Within r²SCAN+rVV10, a free-standing wurtzite (P6_3mc) AlN(0001) slab with 2 cation layers (bare, faces named by its polarization as cut) (remark: this method missed its lab check; the film left that phase as it relaxed, and what it became depends on the search) is found to have an interlayer relaxation between cation layers 1 and 2 relative to the bulk (numbered from the positive polar surface) of -17.8 %.
an unsupported (001) nanosheet comprising 6 cationic layers of t-HfO2 (P42/nmc) (HF adsorbed on both surfaces at 2 per 25 Å² each, indexed to lattice parameters 3.6, 3.6 and 5.2 Å) was studied in r²SCAN+rVV10 (remark: not checked against measurements; it may have no barrier to the lower form; only metastable), where its relative change in interlayer spacing from the bulk value for cation layers 1 and 2 (layer 1 at the surface, mean of the two faces) equals 7.1 %, its relative change in interlayer spacing from the bulk value for cation layers 2 and 3 (layer 1 at the surface, mean of the two faces) equals -1.6 % and its relative change in interlayer spacing from the bulk value for cation layers 3 and 4 (layer 1 at the surface, mean of the two faces) equals -1.5 %.
a substrate-free Hf0.5Zr0.5O2 film with a thickness of 3 cation layers, cut parallel to the (001) plane of the polar Pca21 crystal (polarization along c, alternating Hf and Zr planes, 1 F⁻ adsorbed on the positive surface and as many O replaced by F on the negative surface per 26 Å² cell) was studied in r²SCAN+rVV10 (remark: not checked against measurements), where its interlayer relaxation between cation layers 1 and 2 relative to the bulk (numbered from the positive polar surface) equals -4.8 % and its interlayer relaxation between cation layers 2 and 3 relative to the bulk (numbered from the positive polar surface) equals -2.0 %.
Within r²SCAN+rVV10, a free-standing (100) film of 8 cation layers cut from non-polar orthorhombic (Pbcn) ZrO2 (indexed on a 5.0 × 5.6 × 5.2 Å cell, bare) (remark: this method missed its lab check; the Pbcn crystal isn't quite a minimum; it may have no barrier to the lower form; only metastable) is found to have a relative change in interlayer spacing from the bulk value for cation layers 1 and 2 (layer 1 at the surface, mean of the two faces) of -12.2 %, a relative change in interlayer spacing from the bulk value for cation layers 2 and 3 (layer 1 at the surface, mean of the two faces) of 4.0 %, a relative change in interlayer spacing from the bulk value for cation layers 3 and 4 (layer 1 at the surface, mean of the two faces) of -5.5 % and a relative change in interlayer spacing from the bulk value for cation layers 4 and 5 (layer 1 at the surface, mean of the two faces) of 3.2 %.
Within r²SCAN+rVV10, an unsupported (001) slab of rutile TiO2 (space group P42/mnm) containing 10 cation layers (2×2 periodicity, 4 × (oxygen exchanged for NH) on each of the two faces per 84 Å² cell) (remark: not checked against measurements) is found to have a relative change in interlayer spacing from the bulk value for cation layers 1 and 2 (layer 1 at the surface, mean of the two faces) of -22.0 %, a relative change in interlayer spacing from the bulk value for cation layers 2 and 3 (layer 1 at the surface, mean of the two faces) of 11.4 %, a relative change in interlayer spacing from the bulk value for cation layers 3 and 4 (layer 1 at the surface, mean of the two faces) of -6.6 %, a relative change in interlayer spacing from the bulk value for cation layers 4 and 5 (layer 1 at the surface, mean of the two faces) of 7.0 % and a relative change in interlayer spacing from the bulk value for cation layers 5 and 6 (layer 1 at the surface, mean of the two faces) of -5.1 %.
Within r²SCAN+rVV10, an unsupported (001) slab of rutile SnO2 (space group P42/mnm) containing 10 cation layers (adsorbate-free) (remark: this method missed its lab check) is found to have a relative change in interlayer spacing from the bulk value for cation layers 1 and 2 (layer 1 at the surface, mean of the two faces) of -20.8 %, a relative change in interlayer spacing from the bulk value for cation layers 2 and 3 (layer 1 at the surface, mean of the two faces) of 13.2 %, a relative change in interlayer spacing from the bulk value for cation layers 3 and 4 (layer 1 at the surface, mean of the two faces) of -7.6 %, a relative change in interlayer spacing from the bulk value for cation layers 4 and 5 (layer 1 at the surface, mean of the two faces) of 5.4 % and a relative change in interlayer spacing from the bulk value for cation layers 5 and 6 (layer 1 at the surface, mean of the two faces) of -4.6 %.
a free-standing (110) film of 8 cation layers cut from cubic (fluorite, Fm-3m) CeO2 (with 1 NH3 taken up on each face per 42 Å² cell) was studied in r²SCAN+rVV10 (remark: not checked against measurements), where its relative change in interlayer spacing from the bulk value for cation layers 1 and 2 (layer 1 at the surface, mean of the two faces) equals -11.7 %, its relative change in interlayer spacing from the bulk value for cation layers 2 and 3 (layer 1 at the surface, mean of the two faces) equals 6.0 %, its relative change in interlayer spacing from the bulk value for cation layers 3 and 4 (layer 1 at the surface, mean of the two faces) equals -2.8 % and its relative change in interlayer spacing from the bulk value for cation layers 4 and 5 (layer 1 at the surface, mean of the two faces) equals 2.2 %.
Within r²SCAN+rVV10, a (-201) slab in vacuum with 4 cation layers cleaved from bulk θ-Al2O3 (space group C2/m) (indexed with a = 11.8 Å, b = 2.9 Å, c = 5.6 Å, no adsorbates) (remark: this method missed its lab check; the film left that phase as it relaxed, and what it became depends on the search) is found to have a relative change in interlayer spacing from the bulk value for cation layers 1 and 2 (layer 1 at the surface, mean of the two faces) of -10.4 % and a relative change in interlayer spacing from the bulk value for cation layers 2 and 3 (layer 1 at the surface, mean of the two faces) of 2.7 %.